Simulation summary

At the r2SCAN+rVV10 level, Na4WO5 (sodium tungsten oxide) (P-1, #2) shows a mass density of 5.05 g/cm^3, an energy above the convex hull of competing phases of -143 meV per atom and a cohesive energy of 4.92 eV/atom.

According to GGA-PBE, Na3Ag3As2 (R-3m) has a mass density of 4.71 g/cm^3, an energy above the convex hull of competing phases of 9 meV per atom and a cohesive energy of 2.38 eV/atom.

At the GGA-PBE level, Ra2Rh5B4 (Fmmm) shows a mass density of 9.70 g/cm^3, a cohesive energy of 5.46 eV/atom and a DOS at the Fermi level of 0.46 per eV per atom.

At the r²SCAN level, LiMgAgIn (F-43m) shows a mass density of 5.77 g/cm^3, an energy above the convex hull of competing phases of 6 meV per atom, a cohesive energy of 2.42 eV/atom and a DOS at the Fermi level of 0.22 per eV per atom.

According to r²SCAN, Hf2SnP (hafnium tin phosphide) (P6_3/mmc, #194) has a mass density of 10.27 g/cm^3, an energy above the convex hull of competing phases of 55 meV per atom, a cohesive energy of 5.73 eV/atom and a DOS at the Fermi level of 0.68 per eV per atom.

At the r²SCAN level, SrPdAs (P63/mmc) shows a mass density of 6.27 g/cm^3, an energy above the convex hull of competing phases of 9 meV per atom and a DOS at the Fermi level of 0.62 per eV per atom.

At the r²SCAN level, Sc2TlC (scandium thallium carbide) (R-3m, #166) shows a mass density of 6.83 g/cm^3, a cohesive energy of 5.07 eV/atom and a DOS at the Fermi level of 0.256 per eV per atom.

According to r²SCAN, NbSr3Sb3O (Pnma, #62) has a mass density of 4.66 g/cm^3, an energy above the convex hull of competing phases of 40 meV per atom and a cohesive energy of 4.22 eV/atom.